First-principles data

When Cr4Lu2Si3P2 (Ibam) is calculated with DFT-PBE, the enthalpy of formation is -0.49 eV atom⁻¹.
We ran WC on delafossite InCuO2 (R-3m) and found that its theoretical bandgap energy is 0.35 eV.